Computed values

rev-vdW-DF2 gives CH₃C(O)₂CHC(CH)O/Ru(10-15) a minimum adsorbate–surface C–Ru distance of 2.02 Å, a minimum adsorbate–surface O–Ru distance of 1.93 Å, a longest carbon-carbon bond length in the adsorbate of 1.55 Å and a maximum C-O bond length within the adsorbate of 1.44 Å.